DFT results

formula  symmetry  case  theory  remark  result
Cu2GeS3  Imm2  As-for-S substitution (AsS) (next to 3 Cu and 1 Ge), site fraction 1/15  DFT-LDA  -  mean density of states in a window of roughly ±0.4 eV centred on E_F 0.214 states/eV per atom
Ga7InBa2  P-4m2  neutral O interstitial (O_{i}), supercell size: 30 atoms  DFT (r2SCAN)  -  mean density of states in a window of roughly ±0.4 eV centred on E_F 0.245 states/eV per atom
Sr2Pt2Sn  P-1  Ca substituting for Sr, 1 in 12  hybrid DFT (HSE06)  -  mean density of states in a window of roughly ±0.4 eV centred on E_F 0.388 states/eV per atom
Ca2Zn3Ga4Al  P-4m2  -  DFT-LDA  -  mean density of states in a window of roughly ±0.4 eV centred on E_F 0.294 states/eV per atom
HfTe3  P-1  -  rVV10  -  mean density of states in a window of roughly ±0.4 eV centred on E_F 0.354 states/eV per atom
Ca5Ge3  I4/mcm  neutral missing Ca atom (VCa) (4-fold site), supercell size: 32 atoms  DFT (r2SCAN)  doubtful: the average over energy may be far from the value at the Fermi level itself, and can even change the other way  mean density of states in a window of roughly ±0.4 eV centred on E_F 0.536 states/eV per atom
WTaN2  Cmc21  Hf-for-Ta substitution (HfTa), site fraction 1/8  hybrid DFT (HSE06)  -  mean density of states in a window of roughly ±0.4 eV centred on E_F 0.329 states/eV per atom
PdAg2  Pnma  neutral Ag vacancy (site 1 of 2), 36-atom cell  SOGGA  -  mean density of states in a window of roughly ±0.4 eV centred on E_F 0.397 states/eV per atom
AlZr3C2 MAX phase  -  -  DFT-LDA  -  mean density of states in a window of roughly ±0.4 eV centred on E_F 0.329 states/eV per atom
GaInMg2  P4/mmm  Zn-for-In substitution (ZnIn), Zn doping level: 25%  DFT-LDA  -  mean density of states in a window of roughly ±0.4 eV centred on E_F 0.340 states/eV per atom
Sc6SiSe5  C2/m  -  r2SCAN+D3(BJ)-ATM  -  mean density of states in a window of roughly ±0.4 eV centred on E_F 0.447 states/eV per atom
Pt3Mo7W2  Pm  Ti-for-Mo substitution (TiMo) (site 3 of 4), site fraction 1/14  TM  -  mean density of states in a window of roughly ±0.4 eV centred on E_F 0.861 states/eV per atom
TiSb2P2  Amm2  -  hybrid DFT (HSE06)  -  mean density of states in a window of roughly ±0.4 eV centred on E_F 0.342 states/eV per atom; Hill-averaged shear modulus G_H 30.92 GPa; E_VRH 82.30 GPa; highest Γ-point phonon frequency of the simulation cell 335.6 1/cm; ν_H 0.331; polycrystalline longitudinal elastic wave velocity v_l 4.691 km s⁻¹
TaSnS2Se2  P-3m1  Sb substituting for S, 1 in 8  rSCAN  -  mean density of states in a window of roughly ±0.4 eV centred on E_F 0.356 states/eV per atom
ZnGa8Al2  P4/mmm  -  DFT-LDA  -  mean density of states in a window of roughly ±0.4 eV centred on E_F 0.373 states/eV per atom
Al2NiSr  R3m  Ag-for-Ni substitution (AgNi), Ag doping level: 12.5%  hybrid DFT (HSE06)  -  mean density of states in a window of roughly ±0.4 eV centred on E_F 0.455 states/eV per atom
NiPtRhW  I-4m2  neutral missing Ni atom (VNi), supercell size: 32 atoms  hybrid DFT (HSE06)  -  mean density of states in a window of roughly ±0.4 eV centred on E_F 0.418 states/eV per atom
Ta3Nb13  Amm2  -  DFT (r2SCAN)  -  mean density of states in a window of roughly ±0.4 eV centred on E_F 1.353 states/eV per atom
ThSiSe  I4/mmm  neutral missing Se atom (VSe), supercell size: 30 atoms  HISS  -  mean density of states in a window of roughly ±0.4 eV centred on E_F 0.195 states/eV per atom
Ni3CaSi2  P6/mmm  Ge-for-Si substitution (GeSi), site fraction 1/12  DFT (PBEsol)  -  mean density of states in a window of roughly ±0.4 eV centred on E_F 0.557 states/eV per atom
Mo8P5  Pm  -  SG4  -  mean density of states in a window of roughly ±0.4 eV centred on E_F 0.564 states/eV per atom
Ga3ZnLa  I4mm  neutral Zn self-interstitial (Zn_{i}), supercell size: 25 atoms  r2SCAN+SOC  -  mean density of states in a window of roughly ±0.4 eV centred on E_F 0.289 states/eV per atom
CuZr4Mg  P4/mmm  Ca-for-Mg substitution (CaMg), site fraction 1/4  BLYP  -  mean density of states in a window of roughly ±0.4 eV centred on E_F 0.927 states/eV per atom
AuPd2Hf  P4/mmm  neutral antisite Hf on the Au sublattice (HfAu), supercell size: 32 atoms  hybrid DFT (HSE06)  -  mean density of states in a window of roughly ±0.4 eV centred on E_F 0.327 states/eV per atom